First-principles data

Experimentally, MnZrF6 (phase not stated) has a density of 3.2 g/cm³ (directly measured density).
Q: What does r2SCAN+U give for manganese hexafluorozirconate in P6_3/mmc?
A: The density is 3.08 g/cm3 and the energy above the lowest-energy combination of other phases is 30 meV per atom.